DFT results

At the DFT (r2SCAN) level, Zr8C4N (P-4m2) shows an atomic volume of 15.8 Å^3/atom.